Calculated properties

| Crystal | Case | Method | Result |
|---|---|---|---|
| monoclinic (P21/c) Hf0.5Zr0.5O2 with La on 6.25% of the cation sites, Gd on 6.25% of the cation sites and compensating vacancies on 3.12% of the O sites | stress-free, one quasi-random Hf14Zr14La2Gd2O62 cell | r2SCAN+rVV10 | mean Bader charge of La 2.14 e; mean Bader charge of Hf 2.71 e; mean Bader charge of Zr 2.67 e; mean Bader charge of Gd 2.20 e; mean Bader charge of O -1.36 e |
| m-Hf0.5Zr0.5O2 (space group P21/c) with substitutional La at 6.25% of cation sites and H at 3.12% of anion sites | zero external stress, random alloy modelled by one Hf15Zr15La2O62H2 SQS | r2SCAN+rVV10 | mean Bader charge of La 2.12 e; mean Bader charge of Hf 2.71 e; mean Bader charge of Zr 2.67 e; mean Bader charge of O -1.35 e; mean Bader charge of H -0.62 e |